Calculated properties

Within PBEsol, TiCu2Ga (Fm-3m, #225) (at the lattice parameters of TiCu2Al) is found to have a density of electronic states g(E) within roughly 0.2 eV on either side of the Fermi level of 0.414 states/eV per atom, a mean Fermi speed of 5.007 10⁵ m/s, a direction-averaged Drude plasma frequency of 4.712 eV and a direction-averaged ρλ of 11.49 10⁻¹⁶ Ω m².